First-principles data

Mn2Ir2Co2GaSi (P-4m2) | HSE03 | net magnetic moment μ 1.2 μB per atom
Co2Cu4AgMg (Pmm2) | r2SCAN meta-GGA | net magnetic moment μ 0.4 μB per atom
Mn4Se3S (P-43m) | GAM (remark: not the ground state) | net magnetic moment μ 2.5 μB per atom
ScAgCu2F8 (I-4), +3.6% biaxial strain in the (001) plane | r²SCAN+D3(BJ)-ATM | net magnetic moment μ 0.2 μB per atom
Fe4Co3PdB4 (Amm2) | rSCAN | net magnetic moment μ 1.1 μB per atom
LaYMnRh2 (Imm2) | r2SCAN meta-GGA | net magnetic moment μ 0.8 μB per atom
UAgGa (P63/mmc) | HSE06 hybrid DFT | net magnetic moment μ 1.1 μB per atom
Li2CoCrO4 (C2/m), +1% uniaxial deformation along [001] | WC | net magnetic moment μ 0.0 μB per atom
VTeS (P2/m), spins alternating (001) planes | r²SCAN+D3(BJ) | net magnetic moment μ 0.0 μB per atom
Fe3CoPtNi7 (Pmmm) | HSE12s | net magnetic moment μ 1.5 μB per atom
CoPt6Ni (P4/mmm) | r2SCAN meta-GGA | net magnetic moment μ 0.6 μB per atom
Ni2MoTe6 (C2/m) | DFT-LDA (remark: not the ground state; doubtful: the cells may differ in a second way, such as a distortion that only some of them made, so their differences needn't come from the stated change) | net magnetic moment μ 0.0 μB per atom
Na2ScRuO6 (P4/mmm), P4/mmm chemical order, 67% hetero-pairs | rev-vdW-DF2 | net magnetic moment μ 0.1 μB per atom
TiCu3 (Pm-3m) | DFT-LDA | net magnetic moment μ 0.0 μB per atom
BiCrBr6 (C2) | r²SCAN+rVV10 | net magnetic moment μ 0.4 μB per atom
C32H22CuN8O4S4 (P1) | PBEsol+D3(BJ) | net magnetic moment μ 0.0 μB per atom
TiFe3Al2 (P4/mmm) | BLYP | net magnetic moment μ 0.2 μB per atom
K2MnCl4Br2 (I4/mmm), -1.2% uniaxial deformation along [001] | DFT-LDA | net magnetic moment μ 0.3 μB per atom
LaMnNP (P4/nmm) | r2SCAN meta-GGA | net magnetic moment μ 0.5 μB per atom
Mg2VO3 (Immm), +2% uniaxial deformation along [010] | r2SCAN meta-GGA | net magnetic moment μ 0.0 μB per atom
Mg2Co2Ga (Immm) | PBEsol+SOC | net magnetic moment μ 0.2 μB per atom
H4MnAs3NS6 (R3), biaxial ε∥ = +0.75%, (0001) plane | BLYP | net magnetic moment μ 0.3 μB per atom
BaEr2MnO5 (Immm) | r2SCAN meta-GGA | net magnetic moment μ 1.1 μB per atom
K4NiP2 (R-3m), on the lattice of K4PtP2 | GGA-PBEsol | net magnetic moment μ 0.3 μB per atom